At the scalar-relativistic r²SCAN level, the He + B system (two neutral atoms in free space) (lowest electronic state found, head-on collision, vs. center-of-mass energy) (remark: not checked against measurements) shows a minimum approach distance at an energy of 1000 eV of 0.0920 Å.

At the scalar-relativistic MP2 level, an isolated pair of neutral Ca and V atoms (lowest electronic state found, head-on collision, by centre-of-mass energy) (remark: not checked against measurements; less sure, as one determinant describes the pair poorly) shows a minimum approach distance at an energy of 1 eV of 2.212 Å and a minimum approach distance at an energy of 3 eV of 1.782 Å.

According to scalar-relativistic LDA, an isolated pair of neutral B and W atoms (lowest electronic state found, head-on collision, by centre-of-mass energy) (remark: not checked against measurements) has a minimum approach distance at an energy of 1000 eV of 0.4146 Å and a minimum approach distance at an energy of 3000 eV of 0.2708 Å.

According to scalar-relativistic Hartree-Fock, the Fe + Tl system (two neutral atoms in free space) (lowest electronic state found, head-on collision, vs. center-of-mass energy) (remark: not checked against measurements) has a minimum approach distance at an energy of 300 eV of 0.893 Å, a minimum approach distance at an energy of 1000 eV of 0.659 Å and a minimum approach distance at an energy of 3000 eV of 0.4796 Å.

At the scalar-relativistic MP2 level, the V + Mn system (two neutral atoms in free space) (lowest electronic state found, head-on collision, vs. center-of-mass energy) (remark: not checked against measurements; less sure, as one determinant describes the pair poorly; far from CCSD(T), as second order isn't enough) shows a minimum approach distance at an energy of 3 eV of 1.194 Å and a minimum approach distance at an energy of 10 eV of 1.141 Å.

At the scalar-relativistic Hartree-Fock level, the He + Cs system (two neutral atoms in free space) (lowest electronic state found, head-on collision, vs. center-of-mass energy) (remark: not checked against measurements) shows a minimum approach distance at an energy of 1000 eV of 0.2946 Å and a minimum approach distance at an energy of 3000 eV of 0.1702 Å.

According to scalar-relativistic PBE0, an isolated pair of neutral Li and In atoms (lowest electronic state found, head-on collision, by centre-of-mass energy) (remark: not checked against measurements) has a minimum approach distance at an energy of 1000 eV of 0.330 Å and a minimum approach distance at an energy of 3000 eV of 0.1975 Å.

According to scalar-relativistic LDA, the H + In system (two neutral atoms in free space) (lowest electronic state found, head-on collision, vs. center-of-mass energy) (remark: not checked against measurements) has a minimum approach distance at an energy of 1000 eV of 0.1993 Å and a minimum approach distance at an energy of 3000 eV of 0.1067 Å.